A surface Hf atom (bonded to 6 O, and to F of the adsorbate; 1.6 Å below the adsorbate-free surface's top heavy atom) beside reacted WF6 (split into F5H2NW (with NH2 from the slab, on Hf and O) and F (on Hf)) on aminated monoclinic HfO2(001), with 3.8 bridging NH2 and 3.8 bridging OH per nm² (coverage 0.95 per nm²) was studied in HSE06 ΔSCF on r2SCAN+rVV10 geometries (remark: its lab check passed, but had no case like this; the surface is metastable, as it has a lower form; other products may be lower; less sure for a transition metal in a compound), where its XPS chemical shift of Hf 4f7/2 from the substrate component equals 0.47 eV.
Within r2SCAN-D4/SMD//B3LYP-D4 with no outer waters, the formation of [Sc(C3H2O4)2(H2O)2]⁻ from [Sc(C3H2O4)(H2O)4]⁺ and C3H2O4²⁻ in aqueous solution with release of 2 H2O (ligand, in any protonation state: malonate) (remark: the same calculation in ωB97M-V/SMD missed its lab check; the method's mean absolute error on like measurements is 10.1 log units) is found to have a log₁₀ K_bind (25 °C) of 17.5.
Mn on Ga's site next to interstitial N in wurtzite GaN (space group P63mc) (in its lowest form at each charge) was studied in r2SCAN (remark: not checked against measurements), where its minimum eigenvalue of the elastic dipole tensor P(q = +1), electron chemical potential at the VBM (positive for a defect that expands the host) equals 4.7 eV, its middle principal elastic dipole moment at charge +1, Fermi level at VBM (sign convention: positive expands the crystal) equals 14.2 eV and its largest principal value of the elastic dipole tensor in charge state +1 with the Fermi level at the VBM (positive for lattice expansion) equals 20.2 eV.
CoCl2* on CoSi2(111) (Si-terminated) with 6.3 I per nm² pre-adsorbed (supercell area of 1.12 nm²) was studied in rev-vdW-DF2 (remark: the layer rearranges into a lower form than its reference), where its nearest surface Si distance from adsorbate Co equals 2.26 Å, its d_min(Co_ads-Co_surf) equals 2.64 Å, its nearest surface Si distance from adsorbate Cl equals 2.25 Å and its Co–Cl bond length in the adsorbate equals 2.38 Å.
The Nb_Si defect in 4H-SiC (4H polytype, quasi-cubic Si site, q = 0, spin moment 1 μB, defect density 1e20 cm⁻³, isotropic average) was studied in HSE06 (partly with r2SCAN force constants) + T-matrix and Boltzmann transport (remark: the same calculation in r2SCAN missed its lab check; leaves out scattering by the defect's spin or reorientation; rough, as its electronic state depends on the k-points; the force constants are rough), where its 300 K lattice thermal conductivity with phonon MFPs boundary-limited to 20 nm equals 25.5 W/m-K, its 300 K lattice thermal conductivity with phonon MFPs boundary-limited to 100 nm equals 52.3 W/m-K and its 300 K lattice thermal conductivity with phonon MFPs boundary-limited to 1000 nm equals 77.0 W/m-K.
Within LAK ΔSCF on r2SCAN geometries, an N atom (bonded to 5 Ti at 2.09 to 2.21 Å and 1 Hf at 2.16 Å; 3.0 Å from the defect's centre; in the electrode's outer plane) at F on N's site (in the electrode's outer plane) in a stack of TiN(001)/m-HfO2(010)/TiN(001) stack (remark: atoms' shifts narrowly missed their lab check; one small model of the interface; the stack has a lower, rebuilt form) is found to have a N 1s core-level shift relative to the same atom in the defect-free structure of 0.20 eV.
Hf-O bond scission by aqueous OH⁻ in Hf(OSiH3)2(OH)-OSiH3 (a model cluster for Hf silicate) (hydrolysis in 1 M etchant with 3 extra explicit solvent waters) was studied in PBE0-D3(BJ)/SMD//B3LYP-D4 (remark: this method missed its lab check; includes the metal's uptake of water; the metal may hold too few waters; forms with a further bridge, which can be much lower, were left out), where its reactant-complex free energy at 25 °C, referenced to the free reactants equals -68.9 kJ/mol, its free energy barrier to Hf–O bond breaking measured from the isolated reactants at 25 °C equals -14.2 kJ/mol and its Gibbs energy ΔG of the post-reactive complex relative to the reactants at infinite separation (25 °C) equals -42.8 kJ/mol.
Ta(NH)I3 adsorbed on N-terminated ε-TaN(10-11) was studied in r2SCAN+rVV10//rev-vdW-DF2 (remark: the same calculation in rev-vdW-DF2 missed its lab check; a pose with a barely broken bond is lower; some starts fell apart, so it may be short-lived), where its formation energy referenced to solid Ta and gas-phase HI, NH3 and H2 equals -7.09 eV.
Mn-for-Al substitution at the CSL interface of RuAl(110) and WC-type TaN(0001) (Ta-terminated) (solute occupying an Al site 1.2 Å from the interface plane, one per 1.51 nm², surface cells matched 6:10, rotated by 24.7°, TaN strained 1.6% and -0.5%) was studied in r2SCAN (remark: not checked against measurements; an idealized interface, with no sites tried inside the TaN), where its E_seg relative to a substitutional site in bulk RuAl (negative if bound) equals 0.05 eV.
Within HSE06, N_O near the SiO2/GaN heterointerface on the polar faces (0.7 Å into the amorphous SiO2 from interface 1, the Ga face, (0001), of GaN against SiO2, at a site bonded to 2 Ga + 1 Si, Fermi level at the VBM of GaN, against N2 molecules and O2 molecules) (remark: one site in one model; not checked against measurements) is found to have a ΔHf (q = +1) of 3.62 eV, a ΔHf (q = 0) of 4.42 eV and a ΔHf (q = -1) of 6.36 eV.
The W_Ga defect in GaAs (charge +1, spin 1, about Td symmetry, nucleus: As with 1 W at 2.46 Å and 3 Ga at 2.49 Å, 2.46 Å from the atom with the most spin, mean of 4 alike) was studied in r2SCAN on HSE06 geometries (remark: the isotropic part lacks core polarization; in a test radical the isotropic part was over 25% off the all-electron value), where its isotropic part of the ⁷⁵As hyperfine interaction equals -29.8 MHz and its axial component T of the As-75 hyperfine tensor (A∥ = a_iso + 2T) equals -4.34 MHz.
Within PBEsol, the band of the rock of NH2 bonded to two Si (one mode per cell) at the reacting site after the step N-MoF5* + N2H4 → N-MoF4(NHNH2)* + HF (earlier: MoF6 binds at N-H and loses F as HF; one surface proton had also moved) on β-Si3N4(0001) with 6.0 NH2 and 6.0 NH per nm² (1.5 nm² cell) (remark: not checked against measurements; the product may have lower forms; less sure, as it couples to atoms that were held; rough, from few k-points) is found to have an in-plane infrared intensity Ix + Iy per cell of 52 km/mol.
Within r2SCAN+rVV10, initially bare tetragonal SrTiO3(001), SrO-ended, after adsorbing 9.9 HF per nm² (1.21 nm² cell) (remark: a rebuilt layer, which a real surface needn't reach) is found to have a change in vacuum level on surface modification, aligned to the potential in the slab interior of 2.50 eV.
Within PBEsol (partly with r2SCAN force constants) + T-matrix and Boltzmann transport, the W_Al defect in AlN (charge state +2, 1 unpaired electron, free-carrier scattering neglected, defect concentration 1 × 10²⁰ cm⁻³) (remark: the same calculation in r2SCAN missed its lab check on dopants that give free carriers; the defect's scattering is probably a little low; leaves out scattering by the defect's spin or reorientation; from a small supercell, whose images affect the defect strongly; the force constants are rough; sensitive to a small gap between the defect's levels) is found to have an average rate of phonon scattering by defects at 2 THz from bond-stiffness changes alone of 1.4 ns⁻¹, an average rate of phonon scattering by defects at 3 THz from bond-stiffness changes alone of 9.3 ns⁻¹, an average rate of phonon scattering by defects at 4 THz from bond-stiffness changes alone of 56 ns⁻¹, an average rate of phonon scattering by defects at 6 THz from bond-stiffness changes alone of 100 ns⁻¹, an average rate of phonon scattering by defects at 8 THz from bond-stiffness changes alone of 94 ns⁻¹ and an average rate of phonon scattering by defects at 12 THz from bond-stiffness changes alone of 110 ns⁻¹.
Within r2SCAN, the (Fe_Ga + S_O) complex in monoclinic Ga2O3 (lowest-energy configuration for each charge state) (remark: not checked against measurements) is found to have a relaxation volume ΔV_rel of the -1 charge state, Fermi energy at the valence band edge of 15.4 Å^3 and a V_rel (q = -1, EF = CBM) of 8.2 Å^3.
Within RPBE on r2SCAN geometries, the Nb_Si defect in TaSi2 (space group P6222) (chemical potentials bounded by the elemental phases or spontaneous vacancy formation, competing compounds not considered) (remark: not checked against measurements) is found to have a dissolution energy of Nb from bulk Nb (Ta-rich) of 1.25 eV and a dissolution energy of Nb from bulk Nb (Si-rich) of 1.92 eV.